Calculated properties

Task: estimate the r2SCAN+U result for monoclinic NaCuNi3O8 (P2_1/m, #11).
Answer: formation enthalpy -0.9 eV atom⁻¹

Task: estimate the r2SCAN result for tetragonal SrTiC (P4/nmm, #129) (remark: the magnetic order is undecided).
Answer: max. atomic moment 0.06 Bohr magnetons, net magnetization 0.02 T and magnitude of the spin polarisation of the Fermi-level density of states 15 %

Q: What does r2SCAN give for orthorhombic Nb4WMo2Bi (Pmmm, #47)?
A: The bulk modulus K is 191 GPa.

Q: What does HSE06 give for CaMgSe2 (R-3m)?
A: The calculated band-gap energy is 3.3 eV.

Task: estimate the r2SCAN+rVV10 result for orthorhombic Cu2Se3 (Pnma, #62) (no spin).
Answer: formation enthalpy -0.1 eV atom⁻¹

Q: What does r2SCAN+rVV10 give for monoclinic Li8AsCl5 (C2/m, #12)?
A: The elastic shear modulus is 12 GPa and the Young's modulus E is 31 GPa.

Task: estimate the r2SCAN+U+rVV10 result for triclinic LaFeSnO5 (P-1, #2).
Answer: mass density 6.02 g/cm³ and E_compound − E_competing phases 64 meV atom⁻¹

Task: estimate the r2SCAN result for rhombohedral Ga5Ge2 (R3m, #160).
Answer: V/N 23 A^3/atom

Q: What does r2SCAN give for orthorhombic LiTi(CN2)2 (Pbcn, #60)?
A: The net magnetization is 0.1 Bohr magnetons per atom.

Task: estimate the r2SCAN+rVV10 result for PtHfTeSe6 (Pm).
Answer: V/N 25 A^3/atom

Q: What does r2SCAN give for cubic LiMgRhH6 (F-43m, #216)?
A: The bulk modulus K is 59 GPa.

Q: What does r2SCAN+U+rVV10 give for monoclinic Mn2Sn2O5 (Pc, #7)?
A: The mass density is 5.87 g/cm³ and the E_compound − E_competing phases is 21 meV atom⁻¹.